Simulation summary

DFT-PBEsol run on OH-terminated α-cristobalite SiO2(101) with 4.9 single Si-OH groups per nm², band of the bend of NH bonded to Mo and N (mixed with the rock of NH2 bonded to N; the higher in wavenumber of 2 such; one mode per cell) at the reacting site after the step O-MoCl4* + N2H4 → O-MoCl3(NHNH2)* + HCl (earlier: MoCl5 binds at O-H and loses Cl as HCl), cell covering 1.6 square nanometres (remark: such values missed their lab check in r2SCAN+rVV10; the product may have lower forms) finished: harmonic frequency ω = 1425 cm⁻¹